crystal; space group; system; functional; remark; result
MoTaS4; No. 187; -0.5% axial strain in the [0001] direction; r2SCAN+rVV10; -; "electronic density of states near the Fermi level (within about 0.2 eV) 0.389 states/eV per atom; elastic strain energy 0.133 meV per atom; longitudinal stress in uniaxial tension (+) or compression (−) -0.276 GPa"
Pd3Ag2; No. 123; under biaxial strain of -1% in the (001) plane; HSEsol; -; "electronic density of states near the Fermi level (within about 0.2 eV) 0.427 states/eV per atom; elastic strain energy 1.580 meV per atom; average of the two in-plane principal stresses (tension taken as positive) -1.907 GPa"
PdAu2; No. 12; -; r2SCAN meta-GGA; -; electronic density of states near the Fermi level (within about 0.2 eV) 0.330 states/eV per atom
MnPt4CoNi3; No. 44; +3% biaxial (001) strain at constant perpendicular cell length; HSE06 hybrid DFT; -; "electronic density of states near the Fermi level (within about 0.2 eV) 0.406 states/eV per atom; near-E_F spin polarization -21.95 %; highest spin magnetic moment among all atomic sites 4.231 μB"
1T-VTe2; No. 164; under biaxial strain of +1.5% in the (0001) plane; rev-vdW-DF2; -; "electronic density of states near the Fermi level (within about 0.2 eV) 0.840 states/eV per atom; mean Fermi velocity ⟨v_F⟩ 2.327 10⁵ m/s; near-E_F spin polarization 38.00 %; highest spin magnetic moment among all atomic sites 1.041 μB; E_MCA (positive: easy axis, negative: easy plane) -0.270 meV per atom; uniaxial magnetocrystalline anisotropy constant K_u (positive for easy axis) -1.725 MJ/m³"
NbNi3; No. 59; -2% axial strain in the [100] direction; r2SCAN meta-GGA; -; "electronic density of states near the Fermi level (within about 0.2 eV) 0.616 states/eV per atom; elastic strain energy 4.682 meV per atom; longitudinal stress in uniaxial tension (+) or compression (−) -6.128 GPa"
CoTiAl6; P-6m2; -; SCAN; -; electronic density of states near the Fermi level (within about 0.2 eV) 0.396 states/eV per atom
CoNi2Zn; No. 123; -; DFT-LDA; -; "electronic density of states near the Fermi level (within about 0.2 eV) 0.925 states/eV per atom; mean Fermi velocity ⟨v_F⟩ 2.907 10⁵ m/s; near-E_F spin polarization -56.05 %; highest spin magnetic moment among all atomic sites 1.613 μB"
CaMgCu2Al2; P-3m1; -; DFT-LDA; -; electronic density of states near the Fermi level (within about 0.2 eV) 0.399 states/eV per atom
Ta3Nb3In2; No. 107; -; HSE06 hybrid DFT; -; electronic density of states near the Fermi level (within about 0.2 eV) 0.418 states/eV per atom
MgRhCo2C; P4/mmm; +2.25% biaxial strain in the (001) plane, other dimensions held; DFT-LDA; doubtful: the smearing may have much effect on the result; "electronic density of states near the Fermi level (within about 0.2 eV) 0.907 states/eV per atom; near-E_F spin polarization -34.15 %; highest spin magnetic moment among all atomic sites 0.384 μB; E_MCA (positive: easy axis, negative: easy plane) -0.019 meV per atom; uniaxial magnetocrystalline anisotropy constant K_u (positive for easy axis) -0.252 MJ/m³; element-resolved orbital moment for the most magnetic element 0.005 μB"
HfReSe3Te; No. 156; -; vdW-DF; -; "electronic density of states near the Fermi level (within about 0.2 eV) 0.589 states/eV per atom; near-E_F spin polarization 57.38 %; highest spin magnetic moment among all atomic sites 0.952 μB"
Ba2CuO3; No. 71; +3.6% biaxial (001) strain at constant perpendicular cell length; DFT-LDA; -; "electronic density of states near the Fermi level (within about 0.2 eV) 0.115 states/eV per atom; elastic strain energy 25.14 meV per atom; average of the two in-plane principal stresses (tension taken as positive) 6.663 GPa"
SnC; No. 187; -; TM; -; "electronic density of states near the Fermi level (within about 0.2 eV) 0.468 states/eV per atom; mean Fermi velocity ⟨v_F⟩ 7.921 10⁵ m/s"
ScTaCoSi2; No. 12; under biaxial strain of +1% in the (010) plane; r2SCAN meta-GGA; -; "electronic density of states near the Fermi level (within about 0.2 eV) 0.625 states/eV per atom; elastic strain energy 2.802 meV per atom; average of the two in-plane principal stresses (tension taken as positive) 2.915 GPa"
Mo2InC; P63/mmc; -; r2SCAN meta-GGA; -; electronic density of states near the Fermi level (within about 0.2 eV) 0.610 states/eV per atom
HfTa4C4P; No. 139; -; SCAN+rVV10; -; electronic density of states near the Fermi level (within about 0.2 eV) 0.326 states/eV per atom
Rb2VBr5; I4mm; -1.6% uniaxial strain along [001]; r2SCAN meta-GGA; doubtful: the average over energy may be far from the value at the Fermi level itself, and can even change the other way; electronic density of states near the Fermi level (within about 0.2 eV) 0.697 states/eV per atom
Pb2HgSTe2; No. 139; external pressure of 4.5 GPa; DFT-LDA; -; electronic density of states near the Fermi level (within about 0.2 eV) 0.090 states/eV per atom
Ba3N2; No. 164; -; r2SCAN meta-GGA; -; electronic density of states near the Fermi level (within about 0.2 eV) 0.630 states/eV per atom
PtV2Te6; No. 12; -; DFT-LDA; -; electronic density of states near the Fermi level (within about 0.2 eV) 0.714 states/eV per atom
V6CrRu; Cmmm; -; DFT (PBEsol); -; electronic density of states near the Fermi level (within about 0.2 eV) 1.067 states/eV per atom
Ir2C; No. 58; -; DFT-LDA; -; electronic density of states near the Fermi level (within about 0.2 eV) 0.497 states/eV per atom
CuSbF6; No. 225; -; DFT (PBEsol); -; "electronic density of states near the Fermi level (within about 0.2 eV) 0.311 states/eV per atom; near-E_F spin polarization -60.41 %; highest spin magnetic moment among all atomic sites 0.136 μB"
Pd8TeS; No. 81; [110]–[001] shear strain: +1.5%; optB88-vdW; -; electronic density of states near the Fermi level (within about 0.2 eV) 0.486 states/eV per atom
body-centered cubic V; -; +1.5% axial strain in the [111] direction; rSCAN; -; "electronic density of states near the Fermi level (within about 0.2 eV) 1.666 states/eV per atom; mean Fermi velocity ⟨v_F⟩ 4.117 10⁵ m/s"
PtGa; No. 221; in the PtAl lattice; DFT-LDA; -; "electronic density of states near the Fermi level (within about 0.2 eV) 0.416 states/eV per atom; mean Fermi velocity ⟨v_F⟩ 7.775 10⁵ m/s"
YAg2Al2; No. 139; -; GAM; doubtful: it relaxed to a cell whose proportions differ from the given one's by over 8%; electronic density of states near the Fermi level (within about 0.2 eV) 0.504 states/eV per atom
ZrIr2Au; No. 123; -; OFR2; -; "electronic density of states near the Fermi level (within about 0.2 eV) 0.746 states/eV per atom; mean Fermi velocity ⟨v_F⟩ 3.400 10⁵ m/s"
Ca4Pd3Zn; No. 25; -; DFT-LDA; -; electronic density of states near the Fermi level (within about 0.2 eV) 0.487 states/eV per atom
Mn8Sn; I4/mmm; -; DFT (PBEsol); -; electronic density of states near the Fermi level (within about 0.2 eV) 1.168 states/eV per atom
K2FeRuO6; No. 160; -1.5% axial strain in the [0001] direction; OFR2; -; "electronic density of states near the Fermi level (within about 0.2 eV) 0.271 states/eV per atom; near-E_F spin polarization -12.03 %; highest spin magnetic moment among all atomic sites 1.355 μB"